CH2NH_ads → CHNH_ads + H_ads on silicon-terminated CoSi2(111) by harmonic transition-state theory on optB88-vdW//rev-vdW-DF2 (remark: the same calculation in rev-vdW-DF2 missed its lab check on barriers) -> log10(k_1/s⁻¹), forward step, T = 200 °C 3.7, log10(k_1/s⁻¹), forward step, T = 300 °C 5.4, log10(k_1/s⁻¹), forward step, T = 400 °C 6.6, log10 k_b (s⁻¹ per site, unit coverages) at 300 °C 6.1, log10 γ at 300 °C, γ = reaction probability per gas-surface collision -0.1